Calculations on gaseous VCp2 (name: bis(cyclopentadienyl)vanadium) with ωB97M-V//ωB97X-D3(BJ) yield a V 3d contribution to the hole orbital after ionisation without geometry relaxation of 91 %, a C 2p contribution to the hole orbital after ionisation without geometry relaxation of 8 % and a r_rms of the orbital vacated on vertical ionisation of 1.2 angstrom.